First-principles data

DFT-HSE06 predicts that Ti incorporated on the Ga sublattice in zinc-blende gallium phosphide (F-43m) (charge -1, spin 1, about Td symmetry, nucleus: P with 3 Ga at 2.33 Å and 1 Ti at 2.45 Å, 2.45 Å from the atom with the most spin, mean of 4 alike) (remark: the isotropic part lacks core polarization) has a ³¹P isotropic hyperfine interaction a_iso of -48.6 MHz and a dipolar ³¹P hyperfine coupling T (A∥ = A_iso + 2T) of -0.82 MHz.